r²SCAN+U run on Nb2NiCa2O8 in #15 finished: net spin moment = 0.15 Bohr magnetons per atom